Simulation summary

DFT-PBEsol run on ScPb2NbO6 in Amm2, No. 38, -4.5% (100) biaxial strain finished: electron band mass = 1.20 m0
DFT-PBE run on anatase TiO2, +2.4% (001) biaxial strain, out-of-plane dimension fixed finished: electron band mass = 0.63 m0 [observed: unstrained TiO2 (anatase, I41/amd): electron mass 1 m_e (approximate)]